First-principles data

| formula | case | theory | remark | shortest Al–O bond [angstrom] | distance from Al to its farthest bonded O neighbor [angstrom] | Al(surface)-Cl(adsorbate) bond distance [angstrom] |
|---|---|---|---|---|---|---|
| Al2O3(0001) (α phase, clean surface) | surface Al atom (bonded to 3 O, and to Cl of the adsorbate; 0.5 Å above the adsorbate-free surface's top heavy atom) beside reacted WOCl4 (split into Cl2OW (on Al and O) and 2 × Cl (on Al)), at a coverage of 0.73/nm² | r²SCAN+rVV10 | other products may be lower | 1.75 | 1.77 | 2.13 |